Calculated properties

According to PBEsol, the (11-20) surface of HfWVC3 (space group P3m1) (6.3 Å film) has a D(E) averaged from about 0.2 eV below to about 0.2 eV above E$_{F}$ of 0.558 states/eV per atom.

At the PBE level, neutral interstitial boron ($\mathrm{B_{i}}$) in Au (27-atom cell) shows a maximum displacement of a host atom from its unrelaxed position of 0.090 Å.

According to r2SCAN, the (11-20) surface of BaAgAs (space group P63/mmc) (6.8 Å film) has an average distance from each atom to its closest neighbor of 2.809 Å, a vertical distance between the film's topmost and bottommost nuclei of 4.796 Å and a minimum nearest-neighbour distance of 2.544 Å.

At the PBE+D3(BJ) level, spodumene (LiAlSi$_{2}$O$_{6}$) (remark: doubtful: it includes the strain energy of another functional's geometry) shows a heat of formation of -2.81 eV/atom. Experiment gives LiAlSi2O6 (C2/c) a formation enthalpy of -3.1573 eV/atom (α-spodumene, 298 K).

At the PBE+D3(BJ) level, Bi substituting for Pb (site 2 of 2) in Pb2SnI6 (space group P3m1) (1 in 8) shows a lattice constant a of 4.557 Å, a cell length c of 20.77 Å, a ⟨d⟩ from the doped site to its 6 NNs of 3.188 Å and a ΔV$_{atom}$/V$_{atom}$ of 0.327 %.

According to r2SCAN, the (11-20) surface of In3AsSb2 (space group P-3m1) (8.2 Å film) (remark: doubtful) has a D(E) averaged from about 0.2 eV below to about 0.2 eV above E$_{F}$ of 0.322 states/eV per atom.

At the HSEsol level, an atomically thin sheet of PtS$_{2}$ (space group P$\bar{3}$m1) (2 layers) shows a valence band maximum below the vacuum level of 6.12 eV.

At the r2SCAN level, the (10$\bar{1}$0) facet of MoN (space group P6$_{3}$/mmc) (5.0 Å film) shows a D(E) averaged from about 0.2 eV below to about 0.2 eV above E$_{F}$ of 0.446 states/eV per atom.

According to PBEsol, a neutral indium antisite on the phosphorus site ($\mathrm{In_{P}}$) in InAl$_{2}$As$_{2}$P (space group P3m1) (54-atom cell) (remark: doubtful) has a net magnetic moment of the simulation cell (spin only) of 0.500 μ_B and a maximum site-projected spin moment of 0.032 μ_B.

At the PBEsol level, YTaO$_{4}$ (space group P2$_{1}$) shows a ρ of 7.889 g/cm³, an average distance from each atom to its closest neighbor of 2.032 Å, a lattice constant a of 5.134 Å, a cell parameter along the b axis of 5.176 Å, a cell length c of 5.337 Å and an angle between the a and c axes of the conventional cell of 97.64 °. In experiments on YTaO4 (phase not stated), the density is 7.5 g/cm³ (Nb-activated phosphor).

According to PBEsol, a neutral bismuth vacancy defect ($\mathrm{v_{Bi}}$) (3-fold site) in LaBi$_{2}$FeO$_{6}$ (space group R3) (30-atom cell) has a net magnetic moment of the simulation cell (spin only) of 10 μ_B and a maximum site-projected spin moment of 3.701 μ_B.

According to PBE+D3(BJ), the (11$\bar{2}$0) facet of wurtzite CuCl (7.6 Å film) has a conduction band minimum below the vacuum level of 3.64 eV.

At the HSEsol level, a (11$\bar{2}$0) surface slab of ordered GaAs$_{0.5}$Sb$_{0.5}$ (about 8 Å thick ({110} on the underlying cubic axes), with P for the outermost As) shows a calculated band gap of 1.35 eV.

According to r²SCAN+rVV10, NiAl (space group C2/m) has a D(E) averaged from about 0.2 eV below to about 0.2 eV above E$_{F}$ of 0.491 states/eV per atom.

At the PBEsol level, Mo$_{2}$WGeSi$_{5}$ (space group Cm) shows a heat of formation of -0.48 eV/atom.

At the HSE06@PBE level, NbAsO5 (space group Pnma) shows a calculated band gap of 4.41 eV.

According to r2SCAN, the (11$\bar{2}$0) facet of AgAlTe$_{2}$ (space group R$\bar{3}$m) (8.2 Å film) has a valence band maximum below the vacuum level of 5.79 eV.

According to PBEsol, SnGe$_{2}$O$_{6}$ (space group C2) has a bulk modulus of 28 GPa.

According to HSE06@PBE, the (110) facet of Ca$_{3}$BN$_{3}$ (space group P4/mmm) (12.5 Å film) has a valence band maximum below the vacuum level of 3.40 eV.

According to PBEsol, the (100) facet of AgCuPdSn (space group Pmn2$_{1}$) (9.0 Å film) has a calculated band gap of 0.00 eV.

According to r2SCAN, a neutral indium vacancy defect ($\mathrm{v_{In}}$) in Y$_{2}$GaInN$_{4}$ (space group R$\bar{3}$m) (32-atom cell) (remark: doubtful: the moment doesn't fit the electron count, so bands are partly filled on this k-mesh) has a calculated maximum bandgap in the neighbourhood of the Fermi energy of 1.942 eV and a calculated HOMO-LUMO gap of 0.000 eV.

At the PBE+D3(BJ) level, Al substituting for Ge (site 2 of 2) in Ge3N4 (space group P31c) (1 in 12) (remark: doubtful: it includes the strain energy of another functional's geometry) shows a substitutional energy of -1.04 eV.

According to r2SCAN, Hf substituting for Zr in AlB2-type ZrB2 (space group P6/mmm) (1 in 8) has a substitutional energy of -0.04 eV.

According to PBE, the (010) surface of Pb4SnS3Te2 (space group I4mm) (9.3 Å film) has a conduction band minimum below the vacuum level of 3.68 eV.

According to LDA, the (11$\bar{2}$0) facet of ordered Sc$_{0.5}$In$_{0.5}$N (space group P3m1) (3.5 Å film) has an E$_{surf}$ of 1.63 J/m².

At the PBEsol level, the (10$\bar{1}$0) facet of ZrTaC$_{2}$ (space group R$\bar{3}$m) (4.6 Å film) shows a D(E) averaged from about 0.2 eV below to about 0.2 eV above E$_{F}$ of 0.633 states/eV per atom.

At the PBEsol level, the (010) facet of Ga$_{5}$AlP$_{6}$ (space group Cm) (11.5 Å film) shows a conduction band minimum below the vacuum level of 4.40 eV.

According to optB88-vdW, a neutral native selenium interstitial ($\mathrm{Se_{i}}$) in W$_{3}$MoS$_{7}$Se (space group P3m1) (48-atom cell) has a calculated HOMO-LUMO gap of 0.121 eV.

According to MACE-MPA-0+D3(BJ) (machine-learned potential), substitutional tin on the indium site ($\mathrm{Sn_{In}}$) in InP (1 in 16) has a substitutional energy of 0.62 eV.

According to PBE, CoSn$_{2}$ (space group I4/mcm) has a D(E) averaged from about 0.4 eV below to about 0.4 eV above E$_{F}$ of 0.529 states/eV per atom.

At the r2SCAN level, YSc$_{2}$Ga$_{2}$N$_{5}$ (space group R$\bar{3}$m) shows a calculated maximum bandgap in the neighbourhood of the Fermi energy of 1.361 eV and a calculated HOMO-LUMO gap of 1.361 eV.

According to PBEsol, substitutional arsenic on the silicon site ($\mathrm{As_{Si}}$) in TiNbSi$_{2}$ (space group Immm) (under +0.5% of biaxial strain in the (001) plane (on the ordered crystal's own axes), 10% As) has a lattice constant a of 3.554 Å, a cell parameter along the b axis of 4.497 Å, a cell length c of 7.461 Å, a ⟨d⟩ from the doped site to its 12 NNs of 2.859 Å and a ΔV$_{atom}$/V$_{atom}$ of -0.076 %.